Calculated properties

* orthorhombic BeCO$_3$ (beryllium carbonate) (Ama2, No. 40): r²SCAN mean atomic volume 10.3 Å³/atom
* MgPdF6 (R-3): HSE computed energy gap 4.27 eV